DFT results

formula & symmetry & system & expt. & theory & result \\
\hline
tetragonal SrAu$_{2}$F$_{8}$ & I-4 & - & - & r²SCAN & 11 component of the elastic stiffness tensor in Voigt notation 43.2 GPa; 12 component of the elastic stiffness tensor in Voigt notation 24.5 GPa; 13 component of the elastic stiffness tensor in Voigt notation 21.4 GPa; 33 component of the elastic stiffness tensor in Voigt notation 32.3 GPa; 44 component of the elastic stiffness tensor in Voigt notation 8.6 GPa; 66 component of the elastic stiffness tensor in Voigt notation 14.8 GPa \\
rhombohedral Ca$_{3}$N$_{2}$ & R-3c & - & - & r²SCAN & V$_{zz}$ at the Ca nucleus 6.33 ×10²¹ V/m²; Ca-site field-gradient asymmetry parameter 0.48; modulus of the calcium nuclear quadrupole coupling e²Qq/h 6.24 MHz; Ca NQR frequency ν$_{NQR}$ (highest line) 1.31 MHz; V$_{zz}$ at the N nucleus 0.98 ×10²¹ V/m²; N-site field-gradient asymmetry parameter 0.00 \\
trigonal KFeInH$_{6}$ & P312 & 57Fe Mössbauer spectrum & - & r²SCAN & isomer shift at Fe nuclei relative to bcc Fe 0.07 mm/s; ΔE$_{Q}$(Fe) 0.13 mm/s; V$_{zz}$ at the Fe nucleus 0.77 ×10²¹ V/m²; Fe-site field-gradient asymmetry parameter 0.00 \\
Ag4Au4In3 & Immm & - & - & r²SCAN & 4d-projected local density of states at the Fermi level per eV per silver atom 0.048; 5d-projected local density of states at the Fermi level per eV per gold atom 0.075; 5s-projected local density of states at the Fermi level per eV per indium atom 0.18; 5p-projected local density of states at the Fermi level per eV per indium atom 0.33 \\
orthorhombic Ca$_{3}$Mg$_{4}$Rh$_{4}$ & Immm & - & - & r²SCAN & 3d-projected local density of states at the Fermi level per eV per calcium atom 0.23; 4d-projected local density of states at the Fermi level per eV per rhodium atom 0.43 \\
In2(SO4)3·5H2O & P-1 & - & In2(SO4)3(H2O)5 (phase not stated): refractive index 1.48 (at 589 nm, least principal value) & r2SCAN+rVV10 shifted to the HSE06 gap & refractive index n (λ → ∞) 1.56; high-frequency dielectric constant ε$_{∞}$ 2.44; RI at 589 nm 1.57; long-wavelength birefringence 0.016; birefringence at 589 nm 0.016; reciprocal dispersive power 76 \\
hexagonal Ni$_{2}$HfAl & P6$_{3}$/mmc & - & - & r²SCAN & reflectivity for light of wavelength 450 nm 45 %; reflectivity for light of wavelength 550 nm 41 %; reflectivity for light of wavelength 633 nm 41 %; reflectivity for light of wavelength 650 nm 42 % \\
monoclinic C$_{18}$H$_{15}$Br$_{2}$NO$_{2}$ & Pc & - & - & r2SCAN+rVV10 & average Bader charge of C 0.14 e; average Bader charge of H 0.09 e; average Bader charge of O -1.20 e; average Bader charge of N -1.34 e; average Bader charge of Br -0.09 e \\
tetragonal Li$_{2}$Ca$_{2}$Ta$_{3}$O$_{10}$ & I4/mmm & - & - & r²SCAN & mean atoms-in-molecules (AIM) basin volume for Li 3.3 Å^3; mean atoms-in-molecules (AIM) basin volume for Ca 12.5 Å^3; mean atoms-in-molecules (AIM) basin volume for Ta 9.2 Å^3; mean atoms-in-molecules (AIM) basin volume for O 14.5 Å^3 \\
LiCr2TaO6 & R3 & - & - & HSE06 & magnitude of the largest Cr magnetic moment within atomic spheres 2.45 μB \\
tetragonal Ca$_{2}$NiAu$_{3}$Ga$_{4}$ & P-4m2 & - & - & r²SCAN & bare conduction-electron plasma energy E$_{p}$ 5.15 eV; smallest principal Drude plasma energy ħω_p 2.80 eV; energy of the lowest-lying plasmon 11.91 eV; −ε′/ε″ (633 nm) 0.72; solar absorptance of an opaque sample 30 %; visible light transmittance of a 10 nm film 30 % \\
Zr6PdSn2 & P-62m & - & - & r²SCAN & tin 5p occupation number per atom 3.0; occupied Sn 5p band center relative to the Fermi level -2.63 eV \\